[r2SCAN] monoclinic V2MgO6 [C2/m, monoclinic], (010) surface plane, 6.9 Å film: computed minimum direct energy gap = 3.073 eV